Computed values

1. SnInBa (space group Pnma): r2SCAN heat of formation -0.63 eV/atom